Relaxed structures from a DFT study of CHNH2 adsorbed on Si-terminated Mo5Si3(110)

They can include metastable forms and reference structures, such as a clean host or a free molecule. Learned potentials proposed many of the starting structures, and made any amorphous part.

A slab (CH3Mo30NSi24), relaxed in rev-vdW-DF2 with the first 21 atoms held:
59
Lattice="10.0396 0 0 -0.743 10.012 0 0 0 22.5" pbc="T T F"
Si 9.141 0.834 6
Si 7.344 2.503 6
Si 5.547 4.172 6
Si 3.75 5.84 6
Si 1.953 7.509 6
Si 0.156 9.178 6
Mo 6.842 0.161 7.01
Mo 1.4 1.508 7.01
Mo 3.248 3.498 7.01
Mo 7.846 4.845 7.01
Mo -0.346 6.835 7.01
Mo 4.251 8.183 7.01
Si 4.121 0.834 7.129
Si 0.527 4.172 7.129
Si 6.973 7.509 7.129
Mo 8.93 2.409 8.058
Mo 5.758 2.597 8.058
Mo 5.335 5.746 8.058
Mo 2.164 5.935 8.058
Mo 1.741 9.083 8.058
Mo 8.61 9.272 8.058
Mo 5.01 0.022 9.433
Si 0.773 0.823 9.389
Si 7.489 0.822 9.383
Mo 3.245 1.661 9.433
Mo 1.412 3.36 9.419
Si 3.859 4.192 9.383
Si 7.222 4.174 9.377
Mo -0.356 4.992 9.42
Mo 7.856 6.689 9.42
Si 0.281 7.51 9.378
Si 3.615 7.506 9.39
Mo 6.097 8.332 9.419
Mo 8.95 2.415 10.734
Mo 5.741 2.579 10.727
Mo 5.34 5.767 10.734
Mo 1.773 9.118 10.723
Mo 2.128 5.929 10.793
Mo 8.607 9.237 10.792
Mo 6.848 0.164 11.741
Mo 1.438 1.594 11.726
Mo 3.251 3.504 11.741
Mo 7.822 4.82 11.724
Mo -0.421 6.756 11.729
Mo 4.333 8.227 11.726
Si 0.522 4.172 11.813
Si 6.973 7.504 11.813
Si 4.132 0.846 11.853
Si 2.093 7.609 12.74
Si 0.244 9.327 12.74
Si 9.173 0.861 12.787
Si 7.344 2.502 12.763
Si 5.545 4.172 12.763
Si 3.774 5.874 12.787
N -0.243 6.952 14.008
C 0.769 8.038 14.084
H 0.078 6.079 14.445
H 8.903 7.213 14.442
H 1.06 8.352 15.099

A slab (CH3Mo30NSi24), relaxed in rev-vdW-DF2 with the first 21 atoms held:
59
Lattice="10.0396 0 0 -0.743 10.012 0 0 0 22.5" pbc="T T F"
Si 9.141 0.834 6
Si 7.344 2.503 6
Si 5.547 4.172 6
Si 3.75 5.84 6
Si 1.953 7.509 6
Si 0.156 9.178 6
Mo 6.842 0.161 7.01
Mo 1.4 1.508 7.01
Mo 3.248 3.498 7.01
Mo 7.846 4.845 7.01
Mo -0.346 6.835 7.01
Mo 4.251 8.183 7.01
Si 4.121 0.834 7.129
Si 0.527 4.172 7.129
Si 6.973 7.509 7.129
Mo 8.93 2.409 8.058
Mo 5.758 2.597 8.058
Mo 5.335 5.746 8.058
Mo 2.164 5.935 8.058
Mo 1.741 9.083 8.058
Mo 8.61 9.272 8.058
Mo 5.01 0.009 9.435
Si 0.767 0.832 9.382
Si 7.456 0.832 9.389
Mo 3.242 1.65 9.42
Mo 1.413 3.349 9.427
Si 3.875 4.179 9.382
Si 7.229 4.163 9.375
Mo -0.344 4.981 9.421
Mo 7.865 6.68 9.399
Si 0.288 7.5 9.375
Si 3.627 7.521 9.389
Mo 6.099 8.32 9.523
Mo 8.933 2.391 10.717
Mo 5.754 2.594 10.735
Mo 5.381 5.793 10.736
Mo 2.182 5.932 10.717
Mo 1.743 9.088 10.735
Mo 8.566 9.223 10.737
Mo 1.406 1.512 11.732
Mo 3.245 3.491 11.732
Mo 7.867 4.81 11.728
Mo -0.311 6.817 11.728
Mo 6.814 0.209 11.835
Si 4.085 0.867 11.805
Si 0.534 4.165 11.827
Mo 4.2 8.207 11.834
Si 7.146 7.348 11.91
Si 9.156 0.821 12.75
Si 7.352 2.526 12.787
Si 5.551 4.192 12.753
Si 3.764 5.826 12.75
Si 1.931 7.499 12.787
Si 0.136 9.172 12.753
C 5.486 8.888 13.405
N 6.566 7.882 13.69
H 6.219 7.055 14.206
H 7.363 8.284 14.213
H 5.06 9.281 14.341

A slab (CH3Mo30NSi24), relaxed in rev-vdW-DF2 with the first 21 atoms held:
59
Lattice="10.0396 0 0 -0.743 10.012 0 0 0 22.5" pbc="T T F"
Si 9.141 0.834 6
Si 7.344 2.503 6
Si 5.547 4.172 6
Si 3.75 5.84 6
Si 1.953 7.509 6
Si 0.156 9.178 6
Mo 6.842 0.161 7.01
Mo 1.4 1.508 7.01
Mo 3.248 3.498 7.01
Mo 7.846 4.845 7.01
Mo -0.346 6.835 7.01
Mo 4.251 8.183 7.01
Si 4.121 0.834 7.129
Si 0.527 4.172 7.129
Si 6.973 7.509 7.129
Mo 8.93 2.409 8.058
Mo 5.758 2.597 8.058
Mo 5.335 5.746 8.058
Mo 2.164 5.935 8.058
Mo 1.741 9.083 8.058
Mo 8.61 9.272 8.058
Si 0.779 0.829 9.378
Si 7.47 0.821 9.379
Mo 3.228 1.659 9.387
Mo 1.403 3.351 9.429
Si 3.872 4.168 9.375
Si 7.212 4.168 9.381
Mo -0.36 4.991 9.428
Mo 7.861 6.688 9.413
Si 0.282 7.514 9.381
Si 3.639 7.519 9.408
Mo 5.012 0.016 9.482
Mo 6.081 8.329 9.455
Mo 8.925 2.412 10.711
Mo 5.328 5.742 10.741
Mo 2.151 5.931 10.712
Mo 8.586 9.281 10.736
Mo 5.751 2.557 10.757
Mo 1.781 9.069 10.753
Si 3.998 0.914 11.749
Mo 1.381 1.503 11.731
Mo 3.232 3.474 11.714
Mo 7.851 4.854 11.728
Mo -0.364 6.816 11.726
Si 0.522 4.166 11.841
Si 7.019 7.473 11.768
Mo 6.873 0.18 11.879
Mo 4.261 8.141 11.944
Si 0.146 9.163 12.743
Si 9.17 0.856 12.797
Si 7.362 2.552 12.778
Si 5.54 4.169 12.76
Si 3.679 5.758 12.763
Si 1.903 7.466 12.803
C 5 9.63 13.533
H 5.093 0.291 14.111
N 4.988 8.321 14.059
H 5.888 7.841 14.158
H 4.331 8.104 14.815

A slab (CH3Mo30NSi24), relaxed in rev-vdW-DF2 with the first 21 atoms held:
59
Lattice="10.0396 0 0 -0.743 10.012 0 0 0 22.5" pbc="T T F"
Si 9.141 0.834 6
Si 7.344 2.503 6
Si 5.547 4.172 6
Si 3.75 5.84 6
Si 1.953 7.509 6
Si 0.156 9.178 6
Mo 6.842 0.161 7.01
Mo 1.4 1.508 7.01
Mo 3.248 3.498 7.01
Mo 7.846 4.845 7.01
Mo -0.346 6.835 7.01
Mo 4.251 8.183 7.01
Si 4.121 0.834 7.129
Si 0.527 4.172 7.129
Si 6.973 7.509 7.129
Mo 8.93 2.409 8.058
Mo 5.758 2.597 8.058
Mo 5.335 5.746 8.058
Mo 2.164 5.935 8.058
Mo 1.741 9.083 8.058
Mo 8.61 9.272 8.058
Mo 5.001 0.026 9.425
Si 0.767 0.834 9.377
Si 7.469 0.833 9.378
Mo 3.231 1.66 9.429
Mo 1.402 3.367 9.433
Si 3.863 4.177 9.373
Si 7.234 4.173 9.375
Mo -0.363 5.006 9.446
Si 0.272 7.508 9.37
Si 3.616 7.515 9.372
Mo 6.077 8.342 9.42
Mo 7.845 6.707 9.527
Mo 8.938 2.412 10.717
Mo 5.749 2.601 10.703
Mo 5.337 5.782 10.706
Mo 1.753 9.099 10.702
Mo 2.128 5.96 10.752
Mo 8.59 9.23 10.751
Mo 6.839 0.177 11.737
Mo 1.404 1.559 11.716
Mo 3.223 3.507 11.722
Mo 4.264 8.219 11.715
Si 4.12 0.851 11.834
Si 0.501 4.188 11.825
Mo 7.771 4.843 11.796
Mo -0.252 6.868 11.836
Si 6.903 7.572 11.953
Si 9.146 0.829 12.749
Si 5.484 4.144 12.729
Si 3.771 5.856 12.74
Si 0.232 9.273 12.748
Si 7.338 2.505 12.774
Si 2.025 7.582 12.82
C 7.601 6.4 13.347
N 8.936 6.71 13.879
H 6.836 6.282 14.135
H 9.315 5.93 14.427
H 8.993 7.568 14.446

A slab (CH3Mo30NSi24), relaxed in rev-vdW-DF2 with the first 21 atoms held:
59
Lattice="10.0396 0 0 -0.743 10.012 0 0 0 22.5" pbc="T T F"
Si 9.141 0.834 6
Si 7.344 2.503 6
Si 5.547 4.172 6
Si 3.75 5.84 6
Si 1.953 7.509 6
Si 0.156 9.178 6
Mo 6.842 0.161 7.01
Mo 1.4 1.508 7.01
Mo 3.248 3.498 7.01
Mo 7.846 4.845 7.01
Mo -0.346 6.835 7.01
Mo 4.251 8.183 7.01
Si 4.121 0.834 7.129
Si 0.527 4.172 7.129
Si 6.973 7.509 7.129
Mo 8.93 2.409 8.058
Mo 5.758 2.597 8.058
Mo 5.335 5.746 8.058
Mo 2.164 5.935 8.058
Mo 1.741 9.083 8.058
Mo 8.61 9.272 8.058
Mo 5.006 0.01 9.408
Si 0.782 0.839 9.393
Si 7.466 0.836 9.38
Si 3.871 4.166 9.383
Si 7.218 4.17 9.383
Mo -0.362 4.995 9.404
Mo 7.851 6.69 9.431
Si 0.279 7.508 9.38
Si 3.623 7.506 9.382
Mo 6.089 8.326 9.43
Mo 3.233 1.66 9.459
Mo 1.415 3.35 9.466
Mo 8.954 2.404 10.742
Mo 5.737 2.593 10.743
Mo 5.327 5.742 10.726
Mo 2.161 5.91 10.746
Mo 1.735 9.103 10.74
Mo 8.606 9.269 10.728
Mo 6.832 0.141 11.726
Mo 7.839 4.853 11.735
Mo -0.366 6.828 11.728
Mo 4.261 8.184 11.732
Si 4.195 0.764 11.773
Si 0.435 4.251 11.77
Si 6.967 7.504 11.841
Mo 1.403 1.512 11.887
Mo 3.218 3.474 11.879
Si 7.344 2.502 12.748
Si 9.099 0.807 12.783
Si 5.563 4.175 12.777
Si 3.756 5.867 12.782
Si 1.951 7.511 12.751
Si 0.131 9.141 12.783
C 2.325 2.711 13.578
H 1.68 1.718 13.706
N 2.373 3.131 14.85
H 2.931 3.952 15.076
H 1.826 2.708 15.598
